[r²SCAN+SOC] CsNa2Bi (space group Pmmn, #59): valence spin splitting = 0.00 meV, valence spin splitting coefficient α = 0.00 eV Å, conduction spin splitting = 0.00 meV, conduction spin splitting coefficient α = 0.00 eV Å
[r²SCAN+SOC] Li2TeO3 (space group C2/c): valence spin splitting = 0.00 meV, valence spin splitting coefficient α = 0.00 eV Å, conduction spin splitting = 0.00 meV, conduction spin splitting coefficient α = 0.00 eV Å
[r²SCAN+SOC] C15H13F (space group Cc): valence spin splitting = 0.00 meV, conduction spin splitting = 0.00 meV
[r²SCAN+SOC] Cs3Pb2SnCl9 (space group P-3m1, #164): valence spin splitting = 0.00 meV, valence spin splitting coefficient α = 0.00 eV Å, conduction split off energy = 1.34 eV, conduction spin splitting = 0.00 meV, conduction spin splitting coefficient α = 0.00 eV Å